formula, symmetry, system, functional, electron work function [eV]
AuCuCs₂I₆, I4/mmm, "(100)-oriented surface, 4.0 Å film", DFT (PBEsol), 4.76
Cu₃Ir, R-3m, "(11-20)-oriented surface, 6.5 Å film", HSE06 hybrid DFT, 4.44